First-principles data

| crystal | case | method | remark | result |
|---|---|---|---|---|
| amorphous SiO2 with 4.1 OH per nm² | etch step (*O)3Si(OH) + HF(g) + H2O(g) → (*O)2SiF(OH) + *OH + H2O(g) (HF breaking the Si-O back bond, with H2O as the proton's relay), at a site where one Si atom starts bonded to O at 1.60, O at 1.63, O at 1.64, O at 1.64 Å, 1.45 nm² cell | HSE06-D3(BJ)//r2SCAN+rVV10 | not checked against measurements; one patch of a glass that a learned potential made; one site of one small amorphous model; the surface is metastable, as it has a lower form | coadsorption energy of the two molecules before reaction (negative = bound) -1.33 eV; ΔE (separated reactants → separated products) 0.21 eV; overall reaction energy at the most favorable site found, separated reactants to separated products -1.56 eV; reaction energy from the separated reactants to the adsorbed products, before desorption -0.49 eV |
| amorphous Si3N4 with 4.3 NH2 and 4.3 NH per nm² | etch step (*N)3Si(NH2) + HF(g) + H2O(g) → (*N)2SiF(NH2) + *NH + H2O(g) (HF breaking the Si-N back bond, with H2O as the proton's relay), at the Si that starts bonded to N at 1.72, N at 1.75, N at 1.77 and N at 1.77 Å, whose 1.77 Å bond breaks, 1.16 nm² cell | HSE06-D3(BJ)//r2SCAN+rVV10 | not checked against measurements; a proton is already shared or passed in the adsorbed state; one patch of a glass that a learned potential made; one site of one small amorphous model; the surface is metastable, as it has a lower form | coadsorption energy E_coads of both reactant molecules (negative = bound) -1.54 eV |